First-principles data

With TASK on r2SCAN geometries, we obtain for ZnO:Ga (P63mc, [Ga] = 2.6×10²¹ cm⁻³, 6.25% of Zn sites) (non-SOC calculation, ordered array of neutral impurities, host at its undoped r2SCAN lattice constants) (remark: not checked against measurements) a Fermi level above the conduction band edge (undoped host with as many electrons in jellium) of 1.741 eV.
Calculations on one H2O molecule in glassy InGaZnO<sub>4</sub> with r2SCAN on r2SCAN+rVV10 geometries (remark: not checked against measurements; a learned potential made the glass; for the intact gas, which may also react with the glass) yield a solution energy at the lowest site (from the free gas, negative if bound, median over 5 cells) of -0.56 eV.
With r2SCAN on r2SCAN+rVV10 geometries, we obtain for a surface Si atom (bonded to 3 O, and to O of the adsorbate; 1.6 Å below the adsorbate-free surface's top heavy atom) beside reacted Hf(OMe)4 (split into C3H9HfO3 (on O and Si) and CH3O (on Si)) on dehydrated a-SiO<sub>2</sub> surface carrying free OH groups (1.4 per nm²) alongside strained, exposed Si atoms (at a coverage of 0.69/nm²) (remark: one small patch, and a learned potential made the glass; the surface is metastable, as it has a lower form; other products may be lower) a Bader charge of Si (ground state) of 3.22 e and a Bader charge of Si (with the core hole, counting its charge) of 3.42 e.
With DFT (r2SCAN), we obtain for Ni3Ti-type Pt<sub>3</sub>Ti (crystal structure from r2SCAN) a ballistic conductance per area (across the (0001) plane) of 0.126 ×10¹⁵ S/m², a ballistic conductance per area (across the (10-10) plane) of 0.0860 ×10¹⁵ S/m², a ballistic conductance per area (across the (11-20) plane) of 0.0860 ×10¹⁵ S/m² and a ballistic conductance per area (across the (10-11) plane) of 0.101 ×10¹⁵ S/m².
Calculations on Cl on O's site in bixbyite In2O3 [Ia-3] (charge +1, no free-carrier scattering, 1e20 defects/cm³) with HSE06 (partly with r2SCAN force constants) + T-matrix and Boltzmann transport (remark: the same calculation in r2SCAN missed its lab check on dopants that give free carriers) yield a mean phonon-defect scattering rate from the mass change alone (0.5 THz) of 0.00042 ns⁻¹, a mean phonon-defect scattering rate from the mass change alone (1 THz) of 0.0064 ns⁻¹, a mean phonon-defect scattering rate from the mass change alone (1.5 THz) of 0.032 ns⁻¹, a mean phonon-defect scattering rate from the mass change alone (2 THz) of 0.10 ns⁻¹, a mean phonon-defect scattering rate from the mass change alone (3 THz) of 0.41 ns⁻¹ and a mean phonon-defect scattering rate from the mass change alone (4 THz) of 0.52 ns⁻¹.
Calculations on tricarbonyl(trimethylenemethane)ruthenium adsorbed on a full inhibitor layer of acetic acid (bound by AcOH + OH* → C2H3O2* + H2O; 4.5 per nm²), less one molecule per cell, on hydroxylated (-111) surface of monoclinic ZrO<sub>2</sub>, with 4.5 bridging OH groups per nm² (1.33 nm² surface unit cell) with ωB97M-V//r2SCAN+rVV10 (remark: not checked against measurements) yield a molecular adsorption energy (negative if bound) of -1.00 eV.
With optB88-vdW//rev-vdW-DF2, we obtain for the (011) surface of hafnium monosilicide [Pnma] (outer planes as cut: Hf2/Hf2/Si2/Si2 at depths of 0.0/0.8/1.6/2.2 Å, axes: 6.9 × 3.8 × 5.2 Å) (remark: not checked against measurements) a surface energy (at mid-range chemical potentials) of 2.85 J/m².
Calculations on an As substitutional on Ga (AsGa) in monoclinic gallium oxide (charge 0, on the Ga site with 6 O at 1.94 to 2.07 Å, atom: O with 2 Ga at 1.86 to 2.04 Å and 1 As at 1.91 Å, 1.9 Å from the defect) with DFT (r2SCAN) yield a Bader charge of O (ground state) of -1.25 e and a change in the Bader charge of O (from the perfect crystal) of 0.05 e.
With HSE06 on r2SCAN geometries, we obtain for the inversion domain boundary of the type IDB* on (10-10) in CdS [P63mc] (under 3% compressive strain along the plane's normal, counting the work against that constant stress, repeated every 28 Å) (remark: not checked against measurements; a shift away from the gap comes only from the repetition) a calculated band gap narrowing of -0.022 eV, a valence band edge relative to the perfect crystal's of 0.000 eV and a conduction band edge relative to the perfect crystal's of 0.022 eV.
Calculations on perovskite CaTiO<sub>3</sub> with 1 Ca replaced by La and 1 Ti by Ga in a supercell of 8 formula units (one quasirandom arrangement, vanishing stress tensor, sp. gr. P1) with DFT (PBEsol) (remark: not checked against measurements) yield a lowest zone-center optical phonon (40-atom cell, no LO-TO splitting) of 79 cm-1 and a highest zone-center optical phonon (40-atom cell, no LO-TO splitting) of 790 cm-1.
Calculations on CH<sub>3</sub>CH<sub>2</sub>CHC* → CH<sub>3</sub>CHCHC* + H* on the Ni/Si-terminated NiSi(010) surface (lattice parameters b < a < c) with rev-vdW-DF2 (remark: this method missed its lab check) yield an activation barrier from the adsorbed reactant of 0.78 eV.
Calculations on pentakis(dimethylamido)tantalum adsorbed on a full inhibitor layer of (dimethylamino)trimethylsilane (bound by SiMe3(NMe2) → SiC5H14N* + ½ H2; 1.9 per nm²), less one molecule per cell, on clean Ru(0001) (1.57 nm² surface unit cell) with transition-state theory on rev-vdW-DF2//r2SCAN+rVV10 (remark: not checked against measurements; with estimated vibrations) yield a Arrhenius activation energy of molecular desorption (250 °C) of 1.05 eV, a log10 of the rate constant of molecular desorption in s⁻¹ (150 °C) of 7.1, a log10 of the rate constant of molecular desorption in s⁻¹ (250 °C) of 9.5 and a log10 of the rate constant of molecular desorption in s⁻¹ (350 °C) of 11.1.
With scalar-relativistic r2SCAN, we obtain for an isolated neutral Ar–Ti atom pair (lowest-energy electronic state found) a highest occupied orbital energy (0.5 Å apart) of -5.30 eV, a highest occupied orbital energy (0.6 Å apart) of -5.32 eV, a highest occupied orbital energy (0.7 Å apart) of -5.67 eV, a highest occupied orbital energy (0.8 Å apart) of -4.60 eV, a highest occupied orbital energy (0.9 Å apart) of -4.43 eV and a highest occupied orbital energy (1 Å apart) of -4.19 eV.
With ωB97M-V//ωB97X-D3(BJ), we obtain for gaseous Zr(NMe2)3 (name: tris(dimethylamido)zirconium) (remark: more diffuse functions might bind the anion more) a Zr 4d share of the extra electron's orbital in the relaxed anion of 52 %, a Zr 5s share of the extra electron's orbital in the relaxed anion of 36 %, a share of the extra electron's orbital in the relaxed anion that lies outside the free atoms' occupied shells of 7 % and a root-mean-square radius of the extra electron's orbital in the relaxed anion of 2.6 Å.
Calculations on the reaction O-H* + WF6 → O-WF5* + HF at a full inhibitor layer of aniline (bound by aniline + OH* → C6H6N* + H2O; 4.5 per nm²), less one molecule per cell, on amorphous Al<sub>2</sub>O<sub>3</sub> with 7.2×10¹⁴ OH/cm² (1.11 nm² surface unit cell) with r2SCAN+rVV10 (remark: not checked against measurements; from a constrained structure, not a true saddle; one patch of a glass that a learned potential made; the slab has a lower form; the true top may be higher) yield a transition-state energy (relative to the separated reactants) of 0.78 eV, an activation barrier (from the adsorbed state) of 1.69 eV and a shift of the transition-state energy by the inhibitor (inhibited less uninhibited surface, each at its best site) of 1.50 eV.
With hybrid DFT (HSE06), we obtain for wurtzite AlN with 8.33% Li and 16.7% Si on the cation sublattice (stress-free, Al<sub>36</sub>Si<sub>8</sub>Li<sub>4</sub>N<sub>48</sub> SQS supercell, one configuration) a longitudinal sound speed along c at open circuit of 11.00 km/s.
Calculations on the planar-constrained layered hexagonal phase of AlN with scandium occupying entire c-axis columns at a cation fraction of 33.3% (Al<sub>32</sub>Sc<sub>16</sub>N<sub>48</sub> supercell, cell shape and volume relaxed to zero stress) with DFT (PBEsol) (remark: not checked against measurements) yield an energy relative to the wurtzite phase of 70.1 meV per formula unit.
With TASK on r2SCAN geometries, we obtain for the 4H polytype of SiC (P6₃mc) with indium substituted for 6.25% of its carbon atoms (3.0×10²¹ dopants per cm³) (dopants: neutral and periodic, site: hexagonal, neighbors: 4 Si, lattice: undoped r2SCAN, site symmetry: 3m, SOC: off) (remark: not checked against measurements; another form is close in energy, and other methods may prefer it) a shift of the valence band edge on doping (aligned at the host's cores) of -0.307 eV, a spectral weight kept by the valence band edge of 71 %, a share of the valence band edge on In of 0.3 % and a spin splitting of the valence band edge (minority minus majority) of 0.002 eV.
With rev-vdW-DF2, we obtain for Sb in place of one Si atom 3.0 Å below the Si-terminated NiSi2(111) surface a height of Sb above the clean surface's top atoms of -2.92 Å, a displacement of Sb from the lattice site of 0.12 Å, a distance from Sb to the nearest Ni of 2.48 Å, a distance from Sb to the nearest Si of 2.82 Å, a Bader charge of Sb of 0.35 e and a largest displacement of a host atom of 0.29 Å.
Calculations on C adsorbed on free-standing single-layer 2H-WS<sub>2</sub> with hybrid DFT (HSE06) (remark: the same atoms are lower as another defect; not checked against measurements) yield a binding energy of the free neutral atom to the sheet (positive if bound) of 1.52 eV.
With r2SCAN ΔSCF on r2SCAN+rVV10 geometries, we obtain for a Si atom (bonded to 2 C and 2 N, and to N of the surface) of intact adsorbed SiMe2(NMe2)2 on bare cubic TaN(100), distorted (coverage 0.65 per nm²) (remark: its lab check passed, but had no case like this; the thin slab distorts; the surface is metastable, as it has a lower form; partly dissociated, with a bond stretched by over 18%; the slab is probably too thin, so it may be 0.4 eV off) a core-level Si 2p3/2 binding energy (from the Fermi level, calibrated to one measured line) of 101.83 eV.
Calculations on the reaction Hf* + 4 F* + HCOOH(g) → Hf vacancy + HfF3(HCOO)(g) + HF(g) at a top Hf atom (originally bonded to already come out onto the surface, 6.3 Å from its site, and has 6 F) on F-covered monoclinic HfO<sub>2</sub>(-111), 18.3 F atoms/nm² (reconstructed surface, 1.31 nm² cell) with rev-vdW-DF2//r2SCAN+rVV10 (remark: r2SCAN+rVV10 missed its lab check on which materials etch; the surface has many rebuilt forms, and lower ones may exist; the surface is metastable, as it has a lower form) yield an overall reaction energy per atom removed of 2.50 eV.
With ωB97M-V//ωB97X-D3(BJ), we obtain for the gas-phase formation of Nb(C<sub>2</sub>H<sub>5</sub>)Br<sub>4</sub> and Al(C<sub>2</sub>H<sub>5</sub>)<sub>2</sub>Br from NbBr<sub>5</sub> and Al(C<sub>2</sub>H<sub>5</sub>)<sub>3</sub> via ligand exchange a Eckart tunneling factor at the highest transition state (100 °C) of 1, a Eckart tunneling factor at the highest transition state (200 °C) of 1, a Eckart tunneling factor at the highest transition state (300 °C) of 1 and a Eckart tunneling factor at the highest transition state (400 °C) of 1.
With CCSD(T)//ωB97X-D3(BJ), we obtain for the gas-phase EI fragmentation BaH<sub>2</sub> + e⁻ → [BaH]⁺ + H + 2e⁻ (remark: not checked against measurements) a thermochemical threshold energy at 0 K of 7.16 eV.